DFT results

[DFT (r2SCAN)] Hf15Pb6C10 (space group P-3m1, trigonal): density = 12.88 g/cm³, energy above competing phases = 27 meV/atom, cohesive energy = 6.90 eV/atom
[r2SCAN+rVV10] Ag2GeTe2S (space group Cmc2_1, orthorhombic): bulk modulus = 49 GPa
[DFT (r2SCAN)] Nb3WB4 (100) surface (space group Amm2, orthorhombic): surface energy = 3.32 J/m²
[DFT (r2SCAN)] sodium ditungstate (space group Pmma, orthorhombic) (remark: the magnetic order is undecided): largest atomic moment = 0.76 μB, magnetisation = 0.07 T, size of the spin polarisation at Fermi level = 26 %
[DFT (r2SCAN)] LiAsTeO6 (space group R3): bulk modulus = 74 GPa
[DFT (r2SCAN)] Nb2AuC (space group P-3m1, trigonal): energy of formation = -0.45 eV per atom
[r2SCAN+U] Cs3GaNb4W4O24 (space group P1): volume = 15.8 Å³ per atom
[DFT (r2SCAN)] HfNiPd (space group P4/nmm, tetragonal): shear modulus = 34 GPa, Young's modulus = 95 GPa
[the study of adsorption in BEEF-vdW (on RPBE's structures)] Nb3S4 (10-10) surface (space group P6_3/m, hexagonal): spread of the adsorption energy of H over BEEF-vdW's ensemble = 0.09 eV, spread of the adsorption energy of N over BEEF-vdW's ensemble = 0.18 eV, spread of the adsorption energy of H less that of N over BEEF-vdW's ensemble = 0.16 eV
[DFT (r2SCAN)] Ti3Si (space group P63/mmc), (10-10) surface: work function = 4.00 eV
[DFT (r2SCAN)] CdAl2SiP4 (space group Pc, monoclinic): energy of formation = -0.49 eV per atom
[DFT (r2SCAN)] MnAu6Al2 (space group P-62m, hexagonal): largest atomic moment = 4.19 μB, magnetisation = 0.00 T, size of the spin polarisation at Fermi level = 0.00 %, lead of parallel spins over the best other order = -83 meV per magnetic atom
[DFT (r2SCAN)] CuPd7S8 (space group P-4, tetragonal): bulk modulus = 118 GPa
[RPBE] CsPr3Ru6Ir2Si6Sb2 (space group P-4m2), (001) surface: adsorption energy of O by RPBE = 0.69 eV
[the study of doping limits (r2SCAN, against HSE06's band edges)] CuGeAsS (space group Pca2_1, orthorhombic): n-type doping limit below the conduction-band bottom = 0.21 eV
[r2SCAN+rVV10] Zr6VBr11 (1-10) surface (space group P-1, triclinic): surface energy = 0.21 J/m²
[DFT (r2SCAN)] GaHf3N2 (space group P6_3/mmc, hexagonal): net moment = 0.00 μB per atom
[DFT (r2SCAN)] Mn4BAs2 (space group I4/mcm): net moment = 1.74 μB per atom
[DFT-PBEsol] La3CTe (102) surface (space group Pnma, orthorhombic): surface energy = 0.66 J/m²
[r2SCAN+rVV10] Cd9Te7Se2 (space group P-4m2, tetragonal): energy of formation = -0.53 eV per atom
[DFT (r2SCAN)] NaGd2Os5Si5 (space group P4/nmm, tetragonal) (remark: the magnetic order is undecided): net moment = 1.11 μB per atom
[r2SCAN+U, scaled to measurement] AgMgCl3 (space group R-3, rhombohedral): energy of Mn²⁺'s emission from r2SCAN+U = 1.94 eV
[the study of doping limits (r2SCAN+rVV10, against HSE06's band edges)] In2SiO5 (space group P-1, triclinic): p-type doping limit above the valence-band top = 1.21 eV, n-type doping limit below the conduction-band bottom = -0.84 eV
[DFT (r2SCAN)] ordered Hf0.5Ti0.5O2 (space group P2/c, monoclinic): shear modulus = 68 GPa, Young's modulus = 179 GPa